Computed values

r2SCAN+rVV10 run on SrFeGa4 (Pmma), Ga-site Ge (Ge_Ga) (4-fold site), 1 in 16 (remark: doubtful: it includes the strain energy of another functional's geometry) finished: substitution energy = 0.24 eV